[HSE06] NaErSe2 [R-3m, No. 166] (remark: 4f levels left out): calculated Eg^dir = 3.80 eV